First-principles data

We ran PBEsol on AlInV2O8 [C2/m] (remark: doubtful) and found that its electron effective mass is 4.42 m0.